According to DFT (PBE), Mn-site Ni in CaMn2O4 (#70) (1/8 substitution) has a lattice constant a of 6.988 Å, a lattice constant b of 9.125 Å, a lattice constant c of 10.46 Å, a mean distance from the doped site to its 4 nearest neighbours of 2.105 Å and a change in volume per atom of -2.039 %. According to DFT (LDA), Sc2S2Se (#119) has a lattice constant a of 3.775 Å, a lattice constant c of 16.00 Å, a density of 3.394 g/cm³, a mean distance to the nearest neighbour of 2.475 Å and a shortest distance between two atoms of 2.393 Å. According to DFT (PBEsol), rock-salt sodium fluoride (#225) has a lattice constant a of 4.633 Å. In experiments on it, a = 4.62 Å (cubic). According to DFT (r2SCAN), ordered Zr0.25Ti0.75Si2 (#38) has a lattice constant a of 7.172 Å, a lattice constant b of 3.572 Å and a lattice constant c of 13.92 Å. According to DFT (PBE), Pd-site In (next to 5 Pd and 5 Ti) in Ti3Pd5 (#123) (1/20 substitution) has a lattice constant a of 3.317 Å, a lattice constant c of 11.55 Å, a mean distance from the doped site to its 10 nearest neighbours of 2.827 Å and a change in volume per atom of 1.200 %. At the DFT (PBEsol) level, Si-site Al (next to 3 Co, 1 Ni and 6 Si) in CoNi2Si6 (#164) (1/24 substitution) shows a lattice constant a of 3.790 Å, a lattice constant c of 9.262 Å, a mean distance from the doped site to its 10 nearest neighbours of 2.538 Å and a change in volume per atom of 0.602 %. According to DFT (r2SCAN), Th-site Zr in ThRhGa (#189) (16.7% Zr substitution) has a lattice constant a of 7.145 Å, a lattice constant c of 4.018 Å, a mean distance from the doped site to its 11 nearest neighbours of 3.043 Å and a change in volume per atom of -2.678 %. At the DFT (PBE) level, Mg2ZnO3 (Immm) shows a lattice constant a of 3.031 Å, a lattice constant b of 4.276 Å and a lattice constant c of 9.076 Å.